Calculated properties

compound  symmetry  case  method  remark  total magnetic moment per cell [μB]  largest on-site spin moment [μB]
MgO  Fm-3m  Au substituting for Mg, 12.5% Au  DFT (PBEsol)  doubtful: the moment doesn't fit the electron count, so bands are partly filled on this k-mesh  0.892  0.432
WMoS2Se2  P3m1, #156  Sc on the Mo site, 1 out of 4  DFT-LDA  doubtful  0.000  0.001
MgTiO3  -  N substituting for O in a sheet, 1 in 18  DFT (PBEsol)  -  1  0.553
tin(IV) fluoride  I4/mmm, #139  Ga on the Sn site, 1 out of 5  r2SCAN+D3(BJ)-ATM  -  1  0.248